Simulation summary

Task: estimate the PET-OMat-S (machine-learned potential) result for orthorhombic MoPtNi (space group Imm2, #44).
Answer: Hill-averaged shear modulus G_H 103.4 GPa and Young's modulus E in the Hill approximation 271.9 GPa

Task: estimate the MEAM (force field) result for CoCu2 (space group I4/mmm).
Answer: Hill-averaged shear modulus G_H 61.94 GPa, Young's modulus E in the Hill approximation 164.5 GPa, C11 254.5 GPa, C12 81.36 GPa, C13 136.5 GPa and C33 216.1 GPa

Task: estimate the PET-OMAD-S+D3(BJ) (machine-learned potential) result for triclinic Se5S4 (space group P1, #1).
Answer: Hill-averaged shear modulus G_H 15.96 GPa, Young's modulus E in the Hill approximation 40.71 GPa, frequency of the highest optical mode at Γ in the computed cell 320.6 cm-1, Poisson's ratio ν_H in the Hill approximation 0.275, longitudinal acoustic velocity (polycrystalline average) 3.366 km/s and speed of sound (shear waves, polycrystal) 1.874 km/s

Task: estimate the PET-OMat-S (machine-learned potential) result for rhombohedral CoCu (space group R-3m, #166).
Answer: Hill-averaged shear modulus G_H 70.24 GPa, Young's modulus E in the Hill approximation 185.1 GPa, C11 305.2 GPa, C12 137.3 GPa, C13 87.24 GPa and C33 292.2 GPa

Task: estimate the PET-OMAD-S (machine-learned potential) result for orthorhombic Mg3Zn4S3Se4 (space group Imm2, #44).
Answer: Hill-averaged shear modulus G_H 22.51 GPa and Young's modulus E in the Hill approximation 59.95 GPa

Task: estimate the PBEsol result for monoclinic MgCdZnO3 (space group Cm, #8).
Answer: Hill-averaged shear modulus G_H 31.29 GPa, Young's modulus E in the Hill approximation 86.37 GPa, Poisson's ratio ν_H in the Hill approximation 0.380, longitudinal acoustic velocity (polycrystalline average) 5.538 km/s, speed of sound (shear waves, polycrystal) 2.435 km/s and Θ_D (elastic) 347.1 K

Q: What does PET-OMat-S+D3(BJ) (machine-learned potential) give for rhombohedral Cd3HgSTe3 (space group R3m, #160)?
A: The Hill-averaged shear modulus G_H is 12.84 GPa, the Young's modulus E in the Hill approximation is 34.42 GPa, the C11 is 63.14 GPa, the C12 is 32.82 GPa, the C13 is 20.95 GPa and the C33 is 52.53 GPa.

Q: What does MACE-MPA-0 (machine-learned potential) give for monoclinic Na4SiGeO6 (space group Cm, #8)?
A: The Hill-averaged shear modulus G_H is 30.72 GPa, the Young's modulus E in the Hill approximation is 78.42 GPa, the frequency of the highest optical mode at Γ in the computed cell is 950.8 cm-1, the excess enthalpy over a mechanical mixture of Cmc21 Na2SiO3 and Cmc21 Na2GeO3 is 3.179 meV per atom, the Poisson's ratio ν_H in the Hill approximation is 0.277 and the longitudinal acoustic velocity (polycrystalline average) is 5.886 km/s.

Q: What does PBEsol give for tetragonal AgBiOTe (space group P4/nmm, #129)?
A: The Hill-averaged shear modulus G_H is 34.80 GPa, the Young's modulus E in the Hill approximation is 90.56 GPa, the C11 is 127.9 GPa, the C12 is 64.42 GPa, the C13 is 52.96 GPa and the C33 is 97.23 GPa.

Task: estimate the PET-MAD-S 1.6 (machine-learned potential) result for tetragonal HfTaNbC3 (space group I4mm, #107).
Answer: Hill-averaged shear modulus G_H 163.8 GPa, Young's modulus E in the Hill approximation 403.2 GPa, C11 468.7 GPa, C12 209.7 GPa, C13 75.93 GPa and C33 590.2 GPa

Task: estimate the EAM (force field) result for monoclinic W3Mo4 (space group C2/m, #12).
Answer: Hill-averaged shear modulus G_H 137.1 GPa and Young's modulus E in the Hill approximation 355.8 GPa

Task: estimate the MACE-MPA-0 (machine-learned potential) result for Fe12Pt2SiGe (space group I4/mmm).
Answer: Hill-averaged shear modulus G_H 53.83 GPa, Young's modulus E in the Hill approximation 145.4 GPa, frequency of the highest optical mode at Γ in the computed cell 304.1 cm-1 and excess enthalpy over a mechanical mixture of P4/mmm Fe6PtGe and P4/mmm Fe6PtSi 1.318 meV per atom

Q: What does PBEsol give for rhombohedral Mg2SnSiO6 (space group R3, #146)?
A: The Hill-averaged shear modulus G_H is 96.82 GPa, the Young's modulus E in the Hill approximation is 243.6 GPa, the frequency of the highest optical mode at Γ in the computed cell is 692.2 cm-1, the excess enthalpy over a mechanical mixture of R-3 MgSiO3 and R-3 MgSnO3 is 32.40 meV per atom, the Poisson's ratio ν_H in the Hill approximation is 0.258 and the longitudinal acoustic velocity (polycrystalline average) is 7.833 km/s.

Q: What does PET-OMAD-S (machine-learned potential) give for monoclinic Al5InGa2N8 (space group Cm, #8)?
A: The Hill-averaged shear modulus G_H is 98.39 GPa, the Young's modulus E in the Hill approximation is 250.4 GPa, the frequency of the highest optical mode at Γ in the computed cell is 715.8 cm-1 and the excess enthalpy over a mechanical mixture of Pm In3GaN4 and Pm Al3GaN4 is 23.12 meV per atom.

Task: estimate the PBEsol result for orthorhombic Al3InPAs3 (space group Amm2, #38).
Answer: Hill-averaged shear modulus G_H 37.02 GPa, Young's modulus E in the Hill approximation 94.59 GPa, excess enthalpy over a mechanical mixture of Amm2 In4PAs3 and Amm2 Al4PAs3 7.652 meV per atom, Poisson's ratio ν_H in the Hill approximation 0.278, empirically predicted hardness H_V 5.590 GPa and longitudinal acoustic velocity (polycrystalline average) 5.489 km/s

Task: estimate the PET-MAD-S 1.6+D3(BJ) (machine-learned potential) result for Cd4Te3Se (space group P-43m).
Answer: Hill-averaged shear modulus G_H 12.85 GPa, Young's modulus E in the Hill approximation 34.97 GPa, excess enthalpy over a mechanical mixture of F-43m CdTe and F-43m CdSe 9.319 meV per atom, Poisson's ratio ν_H in the Hill approximation 0.360, longitudinal acoustic velocity (polycrystalline average) 3.201 km/s and speed of sound (shear waves, polycrystal) 1.497 km/s